When RbAuNpTe<sub>3</sub> (rubidium gold neptunium telluride) (Cmcm) is calculated with r2SCAN+rVV10, the mean net atomic charge of Rb from Bader analysis is 0.79 e, the mean net atomic charge of Au from Bader analysis is -0.40 e, the mean net atomic charge of Np from Bader analysis is 1.70 e and the mean net atomic charge of Te from Bader analysis is -0.70 e. We ran r2SCAN meta-GGA on La3Y4S8 (C2/m) and found that its mean net atomic charge of La from Bader analysis is 1.64 e, its mean net atomic charge of Y from Bader analysis is 1.84 e and its mean net atomic charge of S from Bader analysis is -1.54 e. When Zr2PtZn (Amm2) is calculated with r2SCAN meta-GGA, the mean net atomic charge of Zr from Bader analysis is 1.54 e, the mean net atomic charge of Pt from Bader analysis is -2.04 e and the mean net atomic charge of Zn from Bader analysis is -1.03 e. We ran r2SCAN+rVV10 on ZrSnO<sub>3</sub> (zirconium tin oxide) (R-3) and found that its mean net atomic charge of Zr from Bader analysis is 2.64 e, its mean net atomic charge of Sn from Bader analysis is 1.40 e and its mean net atomic charge of O from Bader analysis is -1.35 e. We ran r2SCAN meta-GGA on BaCl<sub>2</sub>·H<sub>2</sub>O (Pnma) and found that its mean net atomic charge of Ba from Bader analysis is 1.64 e, its mean net atomic charge of O from Bader analysis is -1.24 e, its mean net atomic charge of H from Bader analysis is 0.61 e and its mean net atomic charge of Cl from Bader analysis is -0.81 e. When Ba3PdBi2 (Pnma) is calculated with r2SCAN+rVV10, the mean net atomic charge of Ba from Bader analysis is 1.21 e, the mean net atomic charge of Pd from Bader analysis is -0.82 e and the mean net atomic charge of Bi from Bader analysis is -1.41 e. When KNaCuSi<sub>4</sub>O<sub>10</sub> (P-1) is calculated with r2SCAN+U, the mean net atomic charge of K from Bader analysis is 0.89 e, the mean net atomic charge of Na from Bader analysis is 0.90 e, the mean net atomic charge of Cu from Bader analysis is 1.29 e, the mean net atomic charge of Si from Bader analysis is 3.33 e and the mean net atomic charge of O from Bader analysis is -1.64 e. We ran r2SCAN meta-GGA on the Mg-In-Ga compound MgInGa (F-43m) and found that its mean net atomic charge of Mg from Bader analysis is 1.53 e, its mean net atomic charge of In from Bader analysis is -0.23 e and its mean net atomic charge of Ga from Bader analysis is -1.31 e. When LaCo<sub>12</sub>B<sub>6</sub> (lanthanum cobalt boride) (R-3m) is calculated with r2SCAN meta-GGA, the mean net atomic charge of La from Bader analysis is 1.64 e, the mean net atomic charge of Co from Bader analysis is 0.06 e and the mean net atomic charge of B from Bader analysis is -0.39 e. When K<sub>3</sub>(B<sub>12</sub>H<sub>12</sub>)I (R-3m) is calculated with r2SCAN meta-GGA, the mean net atomic charge of K from Bader analysis is 0.88 e, the mean net atomic charge of B from Bader analysis is 0.50 e, the mean net atomic charge of H from Bader analysis is -0.66 e and the mean net atomic charge of I from Bader analysis is -0.78 e. When SrAu5Ge2 (Immm) is calculated with r2SCAN meta-GGA, the mean net atomic charge of Sr from Bader analysis is 1.50 e, the mean net atomic charge of Au from Bader analysis is -0.44 e and the mean net atomic charge of Ge from Bader analysis is 0.34 e. We ran r2SCAN meta-GGA on Cu3SbF12 (Im-3m) and found that its mean net atomic charge of Cu from Bader analysis is 1.62 e, its mean net atomic charge of Sb from Bader analysis is 3.43 e and its mean net atomic charge of F from Bader analysis is -0.69 e.